Computed values

Within optB88-vdW, RhMn3Ag2 (Pm, #6) (remark: doubtful: it includes the strain energy of another functional's geometry) is found to have an E_f of 0.21 eV/atom.

Ag2NiAl4 (R-3m, #166) was studied in PET-OMat-S (machine-learned potential), where its average volume per atom equals 16.2 A^3/atom.

Within r²SCAN, Li2HPS4 (P1, #1) (-3% [100] uniaxial strain) is found to have an average volume per atom of 18.7 A^3/atom.

Within GGA-PBEsol, LuNi3Si2 (P6/mmm, #191) is found to have an E_f of -0.78 eV/atom.

Within r²SCAN, YPt2Ge2 (P4/nmm, #129) (under 3 GPa) (remark: doubtful: it relaxed to a cell whose proportions differ from the given one's by over 8%) is found to have an electronic density of states near the Fermi level (within about 0.2 eV) of 0.496 states/eV per atom.

Within r²SCAN, B-Ta2O5 (biaxial ε_∥ = -1%, (100) plane) is found to have an electron effective mass of 2.35 mₑ.

Within r²SCAN, GdMn2Si2 (I4/mmm, #139) is found to have an electronic density of states near the Fermi level (within about 0.2 eV) of 0.599 states/eV per atom, a DOS spin polarization near E_F of -30.74 % and a largest single-site spin moment (m_max) of 6.776 μB.

Within PET-OMat-S+D3(BJ) (machine-learned potential), Hf3Br2Cl4 (P3m1, #156) (biaxial ε_∥ = -1.5%, (0001) plane) is found to have an E(ε) − E(0) of 4.534 meV/atom and an average in-plane stress (σ_xx + σ_yy)/2 (tensile > 0) of -2.332 GPa.

YbLa2O4I (P4/mmm, #123) was studied in r²SCAN, where its Voigt–Reuss–Hill shear modulus equals 27.79 GPa, its E_Hill equals 71.46 GPa, its stiffness matrix element C11 equals 140.6 GPa, its stiffness matrix element C12 equals 45.45 GPa, its stiffness matrix element C13 equals 26.36 GPa and its stiffness matrix element C33 equals 65.11 GPa.

Within r²SCAN, NbCr4Al3 (P4/mmm, #123) (remark: without LO-TO splitting) is found to have a highest Γ-point phonon frequency of 321 cm^-1.

ZrV2CrC4 (R3m, #160) was studied in GGA-PBEsol, where its E_f equals -0.39 eV/atom.

Y4PtGa3 (Imm2, #44) was studied in mBEEF, where its electronic density of states near the Fermi level (within about 0.2 eV) equals 0.644 states/eV per atom.

Within r²SCAN, Bi2Sn3Sb6 (R3m) (at 1 GPa) is found to have a ΔV/V of -2.343 %.

SiC (Pnnm, #58) was studied in SevenNet-0 (machine-learned potential), where its Voigt–Reuss–Hill shear modulus equals 75.19 GPa, its E_Hill equals 195.5 GPa, its Poisson's ratio from the Hill-averaged bulk and shear moduli equals 0.300, its speed of sound (longitudinal, polycrystalline) equals 9.257 km/s, its polycrystalline transverse sound velocity equals 4.948 km/s and its Debye temperature from elastic constants equals 743.5 K. Measurements on SiC (3C, F-43m) find a Debye temperature of 1200 K (quoted as acoustic-phonon Debye temperature, approximate). Measurements on SiC (phase not stated) find a shear modulus of 179 GPa (ceramic, armour-grade tile, density 3.152 g/cm3, ultrasonic), a Poisson's ratio of 0.17 (single crystal) and a transverse speed of sound of 7.6 km/s (macroscopically isotropic). Measurements on SiC (α, P63mc) find a Young's modulus of 414 GPa (ceramic) and a longitudinal speed of sound of 12.06 km/s (ceramic, 1% voids, 3.177 g/cm3).

TiRuRhAl (F-43m, #216) (biaxial ε_∥ = +1.2%, (110) plane) was studied in HSE (remark: doubtful), where its calculated band-gap energy equals 0.40 eV.

La3SnN2 (I4/mmm) (on the lattice of La3SnO2) was studied in SOGGA11, where its electronic density of states near the Fermi level (within about 0.2 eV) equals 0.643 states/eV per atom.